DFT results

the ordered Ga0.25Al0.75Sb (110) surface (P-43m) (outermost layer GaAlSb2, subsurface Al2Sb2 and, on the other side, outermost layer Al2Sb2, subsurface GaAlSb2) was studied in r²SCAN+rVV10, where its mean surface energy equals 0.75 J/m² and its mean tensile surface stress averaged over directions equals 0.5 N/m.